Simulation summary

tetragonal SnF2 in P4_2/mnm, #136
functional: LDA
remark: doubtful: it includes the strain energy of another functional's geometry
energy relative to the P41212 structure: 107.3 meV/atom

tetragonal GeO2 in I4_1/amd, #141
functional: AM05
remark: doubtful: it includes the strain energy of another functional's geometry
energy relative to the P41212 structure: 17.81 meV/atom

SiO2 in I41/amd
functional: PBEsol
energy relative to the P41212 structure: 133.0 meV/atom